Calculated properties

With r2SCAN+rVV10, we obtain for Zr2S in #194 an average volume per atom of 20.3 Å³ per atom.